Calculated properties

When an ordered monolayer of the carboxylic acid C7H6O2 (R-COOH → RCOO* + ½ H2, R = phenyl) on bare Mo(110) (4.77 molecules per nm², 2 per cell) is calculated with optB88-vdW on rev-vdW-DF2 geometries (remark: not checked against measurements; noisy by about 0.05 eV), the surface work function prior to functionalisation is 4.85 eV.
When the nitrogen-on-oxygen substitutional defect in InGaZnO<sub>4</sub> (amorphous) is calculated with HSE06 (relaxed in HSE06) (remark: a learned potential made the glass; not checked against measurements, and a related check on crystals missed), the O vacancy filling energy standard deviation across sites (½N<sub>2</sub> as the source, initial charge 0, final charge -1, Fermi energy at the CBM) is 0.42 eV and the O vacancy filling energy standard deviation across sites (½N<sub>2</sub> as the source, initial charge +2, final charge -1, Fermi energy at the CBM) is 0.65 eV.
When the reaction [C2H3O2]* + Mo(PhEt)2 → [C2H3O2]Mo(PhEt)* + PhEt (Mo(PhEt)2 = bis(ethylbenzene)molybdenum) at a full inhibitor layer of acetic acid (bound by AcOH + OH* → C2H3O2* + H2O; 5.4 per nm²) on amorphous Al2O3 with 7.2 OH per nm² (1.11 nm² cell) is calculated with r²SCAN+rVV10 (remark: not checked against measurements; one patch of a glass that a learned potential made; the reference layer relaxed to a lower form; the slab has a lower form), the reaction energy from the separated reactants to the separated products is 0.98 eV.
When the etch step *Hf + *OH + HF(g) + HF(g) → *Hf-F + HF(g) + H2O(g) (HF turning OH into H2O, with a second HF as the proton's relay) on hydroxylated monoclinic HfO<sub>2</sub>(-111) with 2.3 terminal OH, 2.3 bridging OH and 2.3 H<sub>2</sub>O per nm² (surface unit cell of 1.31 nm²) is calculated with r²SCAN+rVV10 (remark: not checked against measurements; a barrierless path may exist; a higher saddle may lie on the way; a lower path may exist; the product is barely a minimum; the saddle covers only a later part of the step; the saddle covers only part of the step), the reverse barrier from the adsorbed products is 0.03 eV.
We ran ωB97M-V//r²SCAN+rVV10 on WOCl<sub>4</sub> adsorbed on Cl-terminated Si(100)-(2×1) with one Cl per dimer atom (adsorbed without dissociation, 0.85/nm²) (remark: not checked against measurements) and found that its adsorption energy, defined as E(adsorbate/surface) − E(surface) − E(free adsorbate) is -0.52 eV.
We ran ωB97M-V//ωB97X-D3(BJ) on the dissociative (e,2e) reaction of gas-phase SnCl<sub>2</sub>(NH<sub>2</sub>) leading to neutral SnCl(NH<sub>2</sub>) and the Cl⁺ ion (remark: not checked against measurements) and found that its minimum energy thermochemically required for the reaction at 0 K is 14.91 eV.
We ran RPBE//rev-vdW-DF2 on the dissociation of adsorbed CH<sub>3</sub>CHCH into adsorbed CH<sub>2</sub>CHCH and H on the N/Ti-terminated TiN(100) surface (remark: not checked against measurements) and found that its energy of reaction with all species adsorbed separately is 1.10 eV.
We ran RPBE//PBE0-D3(BJ) on the gas-phase reaction BH2Br → BH2 + Br (remark: not checked against measurements) and found that its reaction enthalpy at 298 K is 423.0 kJ/mol.
When CH<sub>2</sub>OH* dissociation to CHOH* + H* at the (211) surface of iridium is calculated with RPBE//rev-vdW-DF2 (remark: no saddle, as the path falls straight to the products), the activation energy along the proposed path, from the adsorbed reactant is 0.13 eV.
We ran HSE06 on r²SCAN geometries on an O atom (bonded to 4 In; 2.58 Å from the defect) at interstitial H (charge -1; as H on metal; nearest metals In at 1.9 Å, In at 2.0 Å, Ga at 2.8 Å, In at 3.0 Å and In at 3.1 Å) in amorphous In-Ga-Zn oxide (In:Ga:Zn = 4:1:1) (remark: such values missed their lab check; a learned potential made the glass; usually not the lowest form at this charge) and found that its ¹⁷O quadrupolar coupling constant C_Q is 1.66 MHz.
We ran PBEsol ΔSCF on r²SCAN+rVV10 geometries on an F atom (bonded to 3 Cu of the surface; one of 2 alike) of reacted XeF2 (split into Xe (with no bond to the surface) and 2 × F (on Cu)) on adsorbate-free Cu(111) (at a coverage of 1.14/nm²) (remark: its lab check passed, but had no case like this; other products may be lower) and found that its F 1s core-electron binding energy (CEBE) from E<sub>F</sub> on a scale anchored to one measured line is 683.15 eV.
When an inhibitor layer of pivalic acid (bound by tBuCOOH + OH* → C5H9O2* + H2O) on non-crystalline SiO<sub>2</sub> with 4.1 surface OH groups per square nanometer (1.45 nm² surface unit cell) is calculated with ωB97M-V//r²SCAN+rVV10 (remark: r2SCAN+rVV10 missed its lab check on layers' densities and losses; one patch of a glass that a learned potential made; the slab has a lower form), the number of molecules per unit area at saturation (until sites run out or further molecules gain over 0.7 eV less than the first) is 2.8 molecules per nm².